- atomic F adsorbed as a layer on the Si-terminated (011) face of PtSi, b<a<c, F areal density 5.1 nm⁻²: BEEF-vdW on rescaled rev-vdW-DF2 geometries (remark: the same calculation in rev-vdW-DF2 missed its lab check on pure metals) average F adsorption energy referenced to gaseous HF less half a H2 molecule, negative if exothermic -1.82 eV
- layer of atomic F on the Ru/Si-terminated CsCl-type RuSi(110) surface, 5.5 F/nm²: BEEF-vdW on rescaled rev-vdW-DF2 geometries (remark: the same calculation in rev-vdW-DF2 missed its lab check on pure metals; metastable, as a structure with another adatom moved lies lower) average F adsorption energy referenced to gaseous HF less half a H2 molecule, negative if exothermic -0.78 eV
- atomic F adsorbed as a layer on the Si-terminated (021) face of ZrSi2, axes c < a < b, 9.8 F atoms/nm²: BEEF-vdW on rescaled rev-vdW-DF2 geometries (remark: the same calculation in rev-vdW-DF2 missed its lab check on pure metals) average F adsorption energy referenced to gaseous HF less half a H2 molecule, negative if exothermic -1.25 eV